First-principles data

According to HSE06+D3(BJ)//r²SCAN+rVV10, Rh2 cluster adsorbed on the clean ($\bar{1}$11) surface of monoclinic HfO$_{2}$ (lowest form found, unreacted with the surface) (remark: the same calculation in r2SCAN+rVV10 missed its lab check; rests on an intact structure that is metastable against reacting with the surface) has a binding energy per atom against isolated adatoms (positive if bound) of 0.60 eV and an energy to detach one atom as an isolated adatom of 1.21 eV.

According to DD-PBE0, fluorine incorporated in place of oxygen in an amorphous oxide of In, Ga and Zn in the atomic ratio 4:1:1 (at an O site originally bonded to Zn at 1.96 Å, In at 2.09 Å, In at 2.14 Å, In at 2.20 Å, Fermi level at the conduction band minimum, against ½F2 and ½O2) (remark: a learned potential made the glass; not checked against measurements; one site in one model) has a formation energy (charge +1) of -0.94 eV and a formation energy (charge -1) of 1.35 eV.

According to LAK ΔSCF on r²SCAN geometries, an In atom (with a share of the trapped electrons; neighbours O at 2.11, 2.14 and 2.37 Å; nearest metal In at 3.08 Å; 1.81 Å from the defect) at an O vacancy (charge 0; the missing O was bonded to 2 In and 1 Ga; nearest metals In at 1.7 Å, In at 1.8 Å, Ga at 2.4 Å, Ga at 3.5 Å and In at 3.7 Å) in non-crystalline InGaZnO$_{4}$ formed by cooling at 270 kelvin per picosecond (remark: not checked against measurements; a learned potential made the glass; includes a lasting rearrangement of the glass) has a core-level In 3d binding-energy shift (relative to its element's mean in the defect-free film) of -0.11 eV.

At the r²SCAN+rVV10//rev-vdW-DF2 level, decomposition of surface-bound BH$_{2}$OC(CH$_{3}$)(CHC(CH$_{3}$)(O)) to adsorbed acetylacetonate and adsorbed BH$_{2}$ on ruthenium (10$\bar{1}$5) (acac: acetylacetonate) (remark: not checked against measurements) shows a reaction energy (each species adsorbed separately) of -0.31 eV.

At the ωB97M-V/C-PCM//B3LYP-D4 with no outer waters and a literature proton hydration energy level, the solution-phase equilibrium [NiCl(H$_{2}$O)$_{5}$]⁺ ⇄ [NiCl(OH)(H$_{2}$O)$_{4}$] + H⁺ (solvent: water) (remark: the same calculation in ωB97M-V/SMD missed its lab check) shows a pKa at 25 °C of 11.2.

According to optB88-vdW on rev-vdW-DF2 geometries, an ordered monolayer of the silanetriol C12H25F3O3Si (O-H* + R-Si(OH)3 → O-Si(OH)2R* + H2O, R = 12,12,12-trifluorododecyl) on hydroxylated (0001) surface of α-quartz SiO$_{2}$ (geminal silanols, 9.7 OH/nm²) (remark: this kind of calculation missed its lab check; the silanes aren't cross-linked; at one density or more, includes a rearrangement of the surface) has a packing density with the lowest energy per molecule (out of 3.25 and 4.87) of 3.25 molecules/nm².

According to r²SCAN-D4/SMD//B3LYP-D4, the aqueous cleavage of the Ge-O bond of Ge(OH)3-OSiH3 (a cluster model of SiGe's oxide) by HCl (3 further explicit waters, etchant at 1 mol/L, its parts already together, associative path) (remark: this method missed its lab check) has a Gibbs energy of the reactant complex relative to the separated reactants (25 °C) of 10.1 kJ/mol, a Gibbs energy of the first transition state relative to the separated reactants (Ge-Cl forms, 25 °C) of 26.9 kJ/mol, a Gibbs energy of the first intermediate relative to the separated reactants (adduct, 25 °C) of 15.7 kJ/mol, a Gibbs energy of the second transition state relative to the separated reactants (2 H transfers, 25 °C) of 23.4 kJ/mol, a Gibbs energy of the second intermediate relative to the separated reactants (adduct, 25 °C) of 28.6 kJ/mol and a Gibbs energy of the third transition state relative to the separated reactants (Ge-O breaks, 25 °C) of 35.0 kJ/mol.

At the r2SCAN meta-GGA level, wurtzite GaN alloyed with Sc at 8.33% of the cation sites ((0001) film at +2% biaxial strain, one quasi-random Ga44Sc4N48 cell) (remark: not checked against measurements) shows a longitudinal sound speed along c at open circuit of 7.57 km/s.

At the PBEsol + Boltzmann transport with a constant relaxation time level, MgIn3 (space group Pm-3m) (r2SCAN structure) (remark: the same calculation in r2SCAN missed its lab check on Hall coefficients for a constant mean free path; the mean Hall coefficient's sign depends on the scattering that is assumed) shows an ordinary weak-field Hall coefficient at 295 K (negative if electron-like) of -0.132 ×10⁻¹⁰ m³/C.

At the PBE0-D3(BJ)//ωB97X-D3(BJ) level, the gas-phase dissociative ionization e⁻ + SnMe2(CF3) → SnMe(CF3)⁺ + CH3 + 2 e⁻ (remark: not checked against measurements) shows a thermochemical threshold energy at 0 K of 10.02 eV.

According to rev-vdW-DF2, AlHCl2 adsorbed on W(110) (remark: this method missed its lab check) has an adsorption energy (negative if bound) of -2.97 eV and a formation energy (against Al(s), HCl(g) and H2(g)) of -4.64 eV.

At the optB88-vdW//r²SCAN+rVV10 level, the reaction ZnEt2 → C4H9Zn* + H* (by C-H scission; ZnEt2 = diethylzinc) at a full inhibitor layer of (dimethylamino)trimethylsilane (bound by SiMe3(NMe2) → SiC5H14N* + ½ H2; 2.0 per nm²) on clean molybdenum (110) surface (1.54 nm² cell) (remark: not checked against measurements; an unconfirmed saddle; the inhibitors move aside, over an unknown barrier) shows a transition-state energy (relative to the separated reactants) of -0.36 eV, an activation barrier (from the adsorbed state) of 0.64 eV and a shift of the transition-state energy by the inhibitor (inhibited less uninhibited surface, each at its best site) of 1.03 eV.

At the r²SCAN+rVV10 level, the reaction In* + 3 F* + 2 HCl(g) → In vacancy + InFCl2(g) + 2 HF(g) at a top In atom (originally bonded to 3 O and 3 F) on bixbyite-structure In$_{2}$O$_{3}$(111) fluorinated to 3.4 F per nm² (1.78 nm² cell) (remark: this method missed its lab check on which materials etch) shows an overall reaction energy per atom removed of 5.39 eV.

At the LC-ωPBE-D3(BJ)/SMD//B3LYP-D4 level, NH$_{4}$⁺-assisted Hf–O cleavage by aqueous HF$_{2}$⁻ in the Hf(OH)$_{3}$-OHf(OH)$_{3}$ model of HfO$_{2}$ (3 further explicit waters, etchant at 1 mol/L, its parts already together, a path on which the metal first binds the new group) (remark: this method missed its lab check; the metal has fewer neighbors than in many solids, so may react far more easily than its film; the metal may hold too few waters; ωB97M-V's barriers on metals are below measured ones; forms with a further bridge, which can be much lower, were left out) shows a Gibbs energy barrier at 25 °C (largest rise from the reactants or any minimum reached first, even off the path) of 83.3 kJ/mol and a log10 of the Eyring rate per bond in s⁻¹ (25 °C, 1 mol/L of preassociated etchant) of -1.8.

According to unimolecular rate theory on r²SCAN-D4//PBE0-D3(BJ), gaseous NCCHO (10 Pa in 100 Pa of N2) (remark: the same calculation in ωB97M-V missed its lab check on main-group rates; faster routes may be missing) has a log10 of the total one-step unimolecular decomposition rate in s⁻¹ (100 °C) of -23.0, a log10 of the total one-step unimolecular decomposition rate in s⁻¹ (200 °C) of -15.5, a log10 of the total one-step unimolecular decomposition rate in s⁻¹ (300 °C) of -10.7, a log10 of the total one-step unimolecular decomposition rate in s⁻¹ (400 °C) of -7.3 and a temperature at which the total one-step unimolecular decomposition rate reaches 0.01 s⁻¹ of 670 °C.

According to r2SCAN meta-GGA, N trapped at a vacancy of Si in TiSi (space group Pnma) (N next to 5 Ti, including the vacancy's formation, N taken from N2 gas, removed Si referred to the pure element) (remark: not checked against measurements) has a solution energy (without zero-point energy) of 0.72 eV and a solution energy (with zero-point energy) of 0.72 eV.

At the vdW-DF2 level, the C$_{2}$H$_{4}$/cubic TaN(100) adsorption system (bare surface, distorted) (coverage 0.65 per nm², intact) (remark: the thin slab distorts; the surface is metastable, as it has a lower form) shows a shortest bond from adsorbate C to surface Ta of 2.25 Å.

At the DD-r²SCAN level, Cr on the Ga site in β-gallium oxide (space group C2/m) (on the Ga site with 4 O neighbours at a mean 1.84 Å, net spin 0 μB at charge +3 and 1 μB at charge +2) (remark: the host also self-traps holes; such values missed their lab check) shows a vertical photoionization energy (hole release from charge +3) of 1.94 eV.

At the r²SCAN+rVV10 level, monolayer NbOBr$_{2}$ (NbOI$_{2}$ type) (at +4% biaxial strain, in a form with no polar shift, on the polar form's lattice) (remark: not checked against measurements) shows an energy relative to the polar form of 338.21 meV per 8-atom cell.

At the ωB97M-V/C-PCM//B3LYP-D4 level, the GeH(GeH$_{3}$)$_{2}$-H + H$_{2}$SO$_{5}$ reaction (Ge–H oxidation, aqueous, Ge cluster model) (3 further explicit waters, etchant at 1 mol/L, its parts already together, one-step oxidation) (remark: this method missed its lab check; probably too high, as this functional overestimates saddles with a long O-O bond) shows a Gibbs energy of the transition state relative to the separated reactants (Ge-O forms, H-O forms, Ge-H breaks and O-O breaks, 25 °C) of 150.0 kJ/mol.

At the rev-vdW-DF2 level, CO2 adsorbed on Ir(111) precovered with 13.6 F per nm² (1.03 nm² cell) shows a net Bader charge on the adsorbate of 0.13 e, a work function change on adsorption of -0.51 eV and a highest harmonic wavenumber of the adsorbate of 2344 cm-1.

According to RPBE, the jump of one host Pd atom into a neighboring Pd vacancy in Pd2Al3 (space group P-3m1) (4.22 Å jump with fractional vector 1, 1, 0) (remark: not checked against measurements; the jump passes through an intermediate minimum) has an energy barrier of 2.04 eV.

According to ωB97M-V//ωB97X-D3(BJ), the gas-phase dissociative electron attachment e⁻ + Hf(EtCp)(NMe2)3 → Hf(NMe2)3 + EtCp⁻ (remark: not checked against measurements) has a thermochemical threshold energy at 0 K of 2.79 eV.

At the r²SCAN ΔSCF on HSE06 geometries level, an Al atom (bonded to 6 O at 1.86 to 1.98 Å; 1.7 Å into the amorphous Al2O3 from the interface at the Ga face (0001) of Al0.25Ga0.75N) in a stack of Al$_{2}$O$_{3}$/Al$_{0.25}$Ga$_{0.75}$N(0001) stack (remark: atoms' shifts narrowly missed their lab check; one small model of the interface; the glass has partly ordered; the frozen core made Al's shifts 12% off in test molecules; includes this model's interface dipole) shows a core-level Al 2p binding-energy shift (relative to the mean line inside the Al0.25Ga0.75N) of 0.82 eV.

At the HSE06-D3(BJ)//r²SCAN+rVV10 level, the reaction OH* + PhPO3H2 → C6H6O3P* + H2O (PhPO3H2 = phenylphosphonic acid) on amorphous Al$_{2}$O$_{3}$ with 7.2 OH per 100 Å² of surface (1.11 nm² cell) (remark: r2SCAN+rVV10 missed its lab check on barriers; includes a surface proton's move; one patch of a glass that a learned potential made; the slab has a lower form) shows an activation barrier (from the adsorbed state) of 0.49 eV.

According to detailed balance with unit sticking on r²SCAN+rVV10//rev-vdW-DF2, Al(CH3CH(CH2)CH3)2Cp adsorbed on Al-terminated Al3Ti(110) (remark: the same calculation in rev-vdW-DF2 missed its lab check on binding energies) has a log10 of the desorption rate constant in s⁻¹ (200 °C) of 10.2, a log10 of the desorption rate constant in s⁻¹ (300 °C) of 11.6 and a log10 of the desorption rate constant in s⁻¹ (400 °C) of 12.5.

According to rev-vdW-DF2//r²SCAN+rVV10, the reaction Al* + F* + HCl(g) → AlCl* + HF(g) at a top Al atom (originally bonded to 3 N and 3 F) on AlN(0001), with three F for every four top Al atoms (1.33 nm² cell) (remark: not checked against measurements; the polar slab has an unscreened field) has a reaction energy of the ligand's uptake of -0.02 eV.

According to HSE06 on r²SCAN+rVV10 geometries, a bilayer of H-MoSTe (S-Mo-Te from the bottom) on WSe2 in AbA BcB stacking (sites lettered from the bottom, anions in capitals, strained to a common lattice) (remark: not checked against measurements) has a valence band maximum relative to the vacuum above (at Γ) of -3.927 eV, a share of the valence band maximum on layer 1 from the bottom of 64 %, a share of the valence band maximum on layer 2 from the bottom of 36 %, a conduction band minimum relative to the vacuum above (at 0.56 of the way from Γ to K) of -3.127 eV, a share of the conduction band minimum on layer 1 from the bottom of 2 % and a share of the conduction band minimum on layer 2 from the bottom of 98 %.

At the r²SCAN+rVV10 level, the reaction Mg-O + H2O → Mg-OH + H-O of one molecule with one Mg-O bond in a-CaMgSi$_{2}$O$_{6}$ (at one 1.91 Å bond picked as typical, with the attacked Mg bonded to 4 O, and the leaving O to 1 Si, 1 Mg and 1 Ca at angles of 98° and 142° to the bond) (remark: not checked against measurements; a learned potential made the glass; other bonds change too; the search is unsure in glasses with a metal) shows an energy of the molecule beside the bond before it reacts (relative to the free gas and the empty glass) of -0.03 eV.

At the PBEsol on HSE06 geometries level, a complex of Al on the Ga site and a Ga vacancy in GaN (gallium nitride) (charge -2, spin 1/2, about C1 symmetry, nucleus: Al with 4 N at 1.80 to 1.92 Å, part of the defect, 3.88 Å from the atom with the most spin) shows a quadrupole coupling eQVzz/h of ²⁷Al of -8.78 MHz and a net spin on the atom (in its Voronoi cell) of 0.000 electrons.

At the optB88-vdW//rev-vdW-DF2 level, the reaction CH3NC(CH3)NCH2* + O* → CH3NC(CH3)NCH* + OH* on Co(0001) (remark: not checked against measurements) shows a reaction energy (each species adsorbed separately) of 0.14 eV.

According to harmonic transition-state theory on optB88-vdW//rev-vdW-DF2, the reaction Mo(CH3NCH2)(N(CH3)2)* → Mo(N(CH3)2)* + CH3NCH2* on Si-terminated Mo3Si(110) (remark: the same calculation in rev-vdW-DF2 missed its lab check on barriers) has a log10 of the forward rate constant in s⁻¹ (200 °C) of 2.1, a log10 of the forward rate constant in s⁻¹ (300 °C) of 4.2, a log10 of the forward rate constant in s⁻¹ (400 °C) of 5.7 and a log10 of the backward rate constant in s⁻¹ (300 °C, per site at unit coverages) of 8.9.